Simulation summary

| Crystal | Symmetry | Theory | N(E) within ~0.2 eV of EF [states/eV per atom] | Mean Fermi velocity ⟨vF⟩ [10⁵ m/s] |
|---|---|---|---|---|
| InRu | Pm-3m | PW91 | 1.139 | 3.692 |